First-principles data

[MACE-MPA-0 (machine-learned potential)] Ba2CdB2O6(100) (C2/m), film thickness 12.7 Å: surface energy σ = 0.73 J/m²
[PET-OMat-S (machine-learned potential)] full-Heusler MnCo2Al, substitutional vanadium on the manganese site, 1 of 8 replaced: substitutional energy = -0.62 eV
[r2SCAN meta-GGA] K2CdSnS4(100) (C2), film thickness 7.1 Å: ionization potential = 5.88 eV
[HSE12] Ba2Au5Ga (I4mm), (100) surface, 9.8 Å film: workfunction = 3.68 eV
[DFT-LDA] Ta2NbSe12I (P-421c) (remark: doubtful: it includes the strain energy of another functional's geometry): excess enthalpy over a mechanical mixture of P4/mnc Nb3Se12I and P4/mnc Ta3Se12I = -4.382 meV/atom
[HSE06 hybrid DFT] Ga8P5As3 (R3m), neutral P vacancy (site 4 of 5), 48-atom cell: calculated maximum bandgap in the neighbourhood of the Fermi energy = 0.408 eV, calculated electronic gap between occupied and empty levels = 0.000 eV
[GFN1-xTB (tight binding)] 1T-NbSe2, substitutional nickel on the niobium site (Ni(Nb)), doped with 11.1% nickel (remark: doubtful: it relaxed to a cell whose proportions differ from the given one's by over 8%): N(E) within ~0.4 eV of EF = 0.946 states/eV per atom
[r2SCAN meta-GGA] tetragonal CsReO4(001) (I4_1/amd), film thickness 11.0 Å: calculated E_gap = 4.53 eV
[GGA-PBEsol] CoGe2, slab model of the (100) surface, thickness ≈ 7 Å: N(E) within ~0.2 eV of EF = 0.570 states/eV per atom
[HSE06 hybrid DFT] Li2O(110) (P4_2/mnm), film thickness 9.1 Å: ionization potential = 4.10 eV
[r2SCAN meta-GGA] In3P2As (P-4m2), substitutional gallium on the indium site (Ga(In)) (site 2 of 3), 1 of 24 replaced: substitutional energy = -0.07 eV
[optB88-vdW] Ti3B4 (C2/m), substitutional gold on the titanium site (Au(Ti)) (7-fold site), 1 of 15 replaced: N(E) within ~0.4 eV of EF = 0.368 states/eV per atom
[r2SCAN meta-GGA] CaIr2RhAl4 (R-3m), substitutional ruthenium on the iridium site (Ru(Ir)), doped with 25% ruthenium: a-axis lattice constant = 4.201 angstrom, c = 26.25 angstrom, average distance from the dopant site to its 10 nearest neighbors = 2.694 angstrom, relative variation of the volume per atom = -0.009 %
[DFT-LDA] Ta4GaC3 (P6_3/mmc): N(E) within ~0.4 eV of EF = 0.297 states/eV per atom
[r2SCAN+rVV10] SrCoSeO6 (P312): N(E) within ~0.2 eV of EF = 0.429 states/eV per atom, spin polarization P close to the Fermi level = -100 %, largest on-site spin moment = 0.656 μB
[r2SCAN meta-GGA] CaB2S4 (Cc), neutral S vacancy (site 4 of 4), 42-atom cell, from the pure elements: formation energy E_f = 1.55 eV
[M06-SX] Cs2Rb2RhO4 (Cm): calculated E_gap = 2.89 eV
[HSE06 hybrid DFT] Cu3Nb2O8 (P-1), substitutional calcium on the copper site (Ca(Cu)) (site 1 of 2), 1 of 6 replaced (remark: not the ground state): calculated electronic gap between occupied and empty levels = 2.969 eV, total spin magnetic moment of the cell = 5 μB, largest on-site spin moment = 0.769 μB
[MACE-MPA-0 (machine-learned potential)] Mg2Si(100) (P4/nmm), film thickness 8.3 Å: surface energy σ = 0.66 J/m²
[HSE06 hybrid DFT] TlCoCl3 (P6_3/mmc), neutral interstitial oxygen atom (O(i)), 30-atom host supercell (remark: doubtful: the cells may be in different spin or electronic states, so their differences needn't come from the stated change): calculated maximum bandgap in the neighbourhood of the Fermi energy = 3.605 eV, calculated electronic gap between occupied and empty levels = 3.605 eV
[HSE06 hybrid DFT] PdNiSb (F-43m), (110) surface, 8.3 Å film: calculated E_gap = 0.00 eV
[PBEsol+D3(BJ)] GaAl3P3As (Cm), neutral Al vacancy (next to 1 As and 3 P), 32-atom cell, from the pure elements (remark: doubtful: it includes the strain energy of another functional's geometry): formation energy E_f = 5.06 eV
[HSE06 hybrid DFT] La2Ru2Al (Immm), neutral vacant aluminum site (Va(Al)), 35-atom cell, chemical potentials of the pure elements (remark: doubtful: it includes the strain energy of another functional's geometry): formation energy E_f = 2.73 eV
[GGA-PBEsol] TmAu2 (I4/mmm): total magnetic moment per atom = 0.48 μB per atom
[PBEsol+DMFT] HgTe (F-43m), substitutional manganese on the mercury site (Mn(Hg)), 1 of 16 replaced: largest screened d-shell local moment in the paramagnetic phase = 4.794 μB, largest instantaneous d-shell moment m_inst = 4.817 μB
[DFT-LDA] SrPdP(11-20) (P-6m2), film thickness 10.2 Å: workfunction = 3.77 eV
[r2SCAN meta-GGA] LaAt3, I substituting for At (2-fold site) in a sheet, 1 in 24: a-axis lattice constant = 4.510 angstrom, unit-cell edge length b = 10.48 angstrom, thickness t measured between outermost atomic centres = 5.062 angstrom, average distance from the dopant site to its 2 nearest neighbors = 3.201 angstrom, relative variation of the area per atom = -0.089 %
[GGA-PBEsol] TaCo2Al (Fm-3m), Ge substituting for Co, 1 in 16: N(E) within ~0.4 eV of EF = 0.618 states/eV per atom, spin polarization P close to the Fermi level = -20.09 %, total spin magnetic moment of the cell = 13.78 μB, largest on-site spin moment = 1.021 μB
[HSE06 hybrid DFT] CsLiSnCl6(11-20) (P312), film thickness 9.8 Å: mean distance to the closest neighbouring atom = 2.467 angstrom, slab thickness d between the centres of the outermost atoms = 9.960 angstrom, minimum interatomic distance = 2.167 angstrom
[r2SCAN meta-GGA] AgHg2InS4(010) (Cm), film thickness 8.2 Å: electron affinity = 4.28 eV
[PBEsol+SOC] Nb2VIr5 (Amm2): calculated E_gap = 0.00 eV
[HSE06 hybrid DFT] Ag8In (I4/mmm), (001) surface, 4.1 Å film: calculated E_gap = 0.00 eV